First-principles data

Q: What does r²SCAN give for the manganese interstitial (Mn$_\text{i}$) in beta-silicon carbide (q = +1)?
A: The onsite force constant Φ$_{ii}$ of the manganese atom along any direction is 37.1 eV/Å².